Q: What does PBEsol give for Al on N's site in a stack of monoclinic HfO2(010) between TiN(001) electrodes with 7.5 more O per nm² (outermost electrode layer at interface 1, site coordinated by 5 Ti, 9.4×10¹³ cm⁻²) (remark: one site in one model; the defect moves or rebonds away from this site; includes another atom's leaving its site; includes a wider rearrangement of the stack; not checked against measurements)?
A: The formation energy at the electrode's Fermi level (against fcc Al and N2 molecules) is -3.23 eV.